First-principles data

amorphous InGaZnO4 (cooled at 270 K/ps), O atom (bonded to 1 In and 2 Ga; 3.25 Å from the defect) at an O vacancy (charge +2; the missing O was bonded to 1 Ga and 2 Zn; nearest metals Zn at 2.2 Å, Zn at 2.4 Å, Ga at 2.5 Å, Ga at 2.7 Å and Ga at 2.7 Å) by r²SCAN (remark: not checked against measurements; a learned potential made the glass; includes a lasting rearrangement of the glass; without the cell's charged background, about 0.2 eV higher per unit of positive charge; with the core hole its sign may differ) -> initial-state O 1s binding-energy shift (relative to its element's mean in the defect-free film) -0.17 eV, initial-state O 1s binding-energy shift (relative to the same atom without the defect) 0.08 eV